When the Mn_{Ga}–N_{i} pair in wurtzite GaN (space group P63mc) (charge +1, spin 2, about Cs symmetry, nucleus: Ga with 4 N at 1.93 to 1.96 Å, 3.22 Å from the atom with the most spin, mean of 2 alike) is calculated with HSE06 hybrid DFT (remark: a state with opposed spins is lower; not HSE06's ground state; the isotropic part lacks core polarization), the ⁶⁹Ga A-tensor eigenvalue of least magnitude is 15.0 MHz, the middle principal value of A(⁶⁹Ga) by magnitude is 15.7 MHz and the ⁶⁹Ga principal hyperfine coupling constant (largest in magnitude) is 18.7 MHz.
When Li on Ga's site next to a vacancy of O in β-Ga2O3 (space group C2/m) (charge +1, spin 1/2, on the Ga site with 4 O at a mean 1.84 Å and the O site with 3 Ga at a mean 1.91 Å, about C1 symmetry, nucleus: Ga with 4 O at 1.83 to 1.86 Å, 3.32 Å from the atom with the most spin) is calculated with HSE06 hybrid DFT (remark: the isotropic part lacks core polarization), the ⁶⁹Ga A-tensor eigenvalue of least magnitude is -14.9 MHz, the middle principal value of A(⁶⁹Ga) by magnitude is -16.3 MHz and the ⁶⁹Ga principal hyperfine coupling constant (largest in magnitude) is -16.5 MHz.
We ran HSE06 hybrid DFT on Ga_{P} in 3C-GaP (charge 0, spin 1, about C3v symmetry, nucleus: Ga with 4 Ga at 2.35 to 2.50 Å, part of the defect and with the most spin) (remark: the ground state is unsure; the isotropic part lacks core polarization) and found that its ⁶⁹Ga A-tensor eigenvalue of least magnitude is -47.3 MHz, its middle principal value of A(⁶⁹Ga) by magnitude is -47.3 MHz and its ⁶⁹Ga principal hyperfine coupling constant (largest in magnitude) is -185 MHz.
We ran HSE06 hybrid DFT on the Ga_{As}–H_{i} pair in zinc-blende GaAs (charge 0, spin 1/2, about Cs symmetry, nucleus: Ga with 3 As at 2.43 to 2.45 Å, 1 Ga at 2.57 Å and 1 H at 2.74 Å, 2.57 Å from the atom with the most spin) (remark: the isotropic part lacks core polarization) and found that its ⁶⁹Ga A-tensor eigenvalue of least magnitude is 247 MHz, its middle principal value of A(⁶⁹Ga) by magnitude is 249 MHz and its ⁶⁹Ga principal hyperfine coupling constant (largest in magnitude) is 456 MHz.